DFT results

Task: estimate the r²SCAN+rVV10 result for orthorhombic potassium triiodomercurate [No. 33].
Answer: rigidity modulus 4 GPa and Young's modulus (Y) 11 GPa

Q: What does r²SCAN+rVV10 give for YSe2S [Cmcm]?
A: The rigidity modulus is 33 GPa and the Young's modulus (Y) is 84 GPa.

Q: What does r²SCAN+rVV10 give for tetragonal LiAgHg$_2$CdTe$_4$ [No. 111]?
A: The rigidity modulus is 13 GPa and the Young's modulus (Y) is 36 GPa.

Q: What does r²SCAN+rVV10 give for triclinic Ge$_5$As$_4$P$_{25}$ [No. 2]?
A: The rigidity modulus is 16 GPa and the Young's modulus (Y) is 41 GPa.

Task: estimate the DFT (r2SCAN) result for triclinic BaLaY$_3$Si$_3$O$_{13}$ [No. 2].
Answer: rigidity modulus 62 GPa and Young's modulus (Y) 160 GPa

Task: estimate the r²SCAN+rVV10 result for ZnAlSbTe [Pmm2].
Answer: rigidity modulus 28 GPa and Young's modulus (Y) 71 GPa

Task: estimate the DFT (r2SCAN) result for tetragonal dihafnium silicide [No. 140].
Answer: rigidity modulus 109 GPa and Young's modulus (Y) 263 GPa

Task: estimate the DFT (r2SCAN) result for orthorhombic Pb$_2$Ru$_2$O$_7$ [No. 46].
Answer: rigidity modulus 74 GPa and Young's modulus (Y) 186 GPa

Task: estimate the r²SCAN+rVV10 result for tetragonal PrNdTe$_2$ [No. 123].
Answer: rigidity modulus 25 GPa and Young's modulus (Y) 67 GPa

Task: estimate the DFT (r2SCAN) result for tetragonal Sr$_3$TiGeO$_7$ [No. 107].
Answer: rigidity modulus 93 GPa and Young's modulus (Y) 232 GPa

Task: estimate the DFT (r2SCAN) result for tetragonal ZrNb$_{10}$N [No. 129].
Answer: rigidity modulus 34 GPa and Young's modulus (Y) 96 GPa

Task: estimate the DFT (r2SCAN) result for Li2Zr3N4 [R-3m].
Answer: rigidity modulus 135 GPa and Young's modulus (Y) 324 GPa

Task: estimate the DFT (r2SCAN) result for tetragonal dititanium carbide [No. 136].
Answer: rigidity modulus 115 GPa and Young's modulus (Y) 289 GPa

Q: What does r²SCAN+rVV10 give for NaSiB6 [Imma]?
A: The rigidity modulus is 153 GPa and the Young's modulus (Y) is 346 GPa.

Task: estimate the r²SCAN+rVV10 result for rhombohedral CaCo$_2$GeO$_6$ [No. 148].
Answer: rigidity modulus 78 GPa and Young's modulus (Y) 196 GPa

Task: estimate the DFT (r2SCAN) result for tetragonal CdMn$_4$S$_5$ [No. 87].
Answer: rigidity modulus 44 GPa and Young's modulus (Y) 113 GPa

Task: estimate the r²SCAN+rVV10 result for orthorhombic Ba$_2$GeP$_2$N$_6$ [No. 20].
Answer: rigidity modulus 75 GPa and Young's modulus (Y) 188 GPa

Q: What does r²SCAN+rVV10 give for monoclinic Ca$_6$As$_2$Se$_3$ [No. 12]?
A: The rigidity modulus is 25 GPa and the Young's modulus (Y) is 61 GPa.

Q: What does DFT (r2SCAN) give for tetragonal Be$_2$GeS$_4$ [No. 82]?
A: The rigidity modulus is 48 GPa and the Young's modulus (Y) is 117 GPa.

Q: What does r²SCAN+rVV10 give for TlInAl2As4 [I-4]?
A: The rigidity modulus is 34 GPa and the Young's modulus (Y) is 87 GPa.

Q: What does r²SCAN+rVV10 give for hexagonal LuPtH [No. 194]?
A: The rigidity modulus is 46 GPa and the Young's modulus (Y) is 120 GPa.

Q: What does r²SCAN+rVV10 give for rhombohedral Pd$_2$Te$_3$ [No. 166]?
A: The rigidity modulus is 28 GPa and the Young's modulus (Y) is 74 GPa.

Q: What does DFT (PBEsol) give for orthorhombic HfTi$_2$Nb$_3$ [No. 65]?
A: The rigidity modulus is 38 GPa and the Young's modulus (Y) is 105 GPa.

Task: estimate the r²SCAN+rVV10 result for orthorhombic NaGaAs$_4$ [No. 62].
Answer: rigidity modulus 24 GPa and Young's modulus (Y) 60 GPa

Q: What does r²SCAN+rVV10 give for trigonal AlSi$_2$C$_2$N [No. 156]?
A: The rigidity modulus is 170 GPa and the Young's modulus (Y) is 407 GPa.

Q: What does r²SCAN+U give for orthorhombic Cu$_3$ScO$_6$ [No. 65]?
A: The rigidity modulus is 79 GPa and the Young's modulus (Y) is 208 GPa.

Q: What does DFT (r2SCAN) give for tetragonal AcMgAl$_3$ [No. 119]?
A: The rigidity modulus is 43 GPa and the Young's modulus (Y) is 104 GPa.

Task: estimate the DFT (r2SCAN) result for rhombohedral NaErO$_2$ [No. 166].
Answer: rigidity modulus 63 GPa and Young's modulus (Y) 156 GPa

Task: estimate the r²SCAN+rVV10 result for alpha-MoO3 [Pnma].
Answer: rigidity modulus 49 GPa and Young's modulus (Y) 116 GPa

Task: estimate the r²SCAN+rVV10 result for NOF3 [P63mc].
Answer: rigidity modulus 3 GPa and Young's modulus (Y) 7 GPa

Q: What does DFT (r2SCAN) give for tetragonal GaSnNbO$_6$ [No. 82]?
A: The rigidity modulus is 92 GPa and the Young's modulus (Y) is 239 GPa.

Task: estimate the r²SCAN+U result for orthorhombic V$_2$Mo$_3$O$_{14}$ [No. 31].
Answer: rigidity modulus 45 GPa and Young's modulus (Y) 116 GPa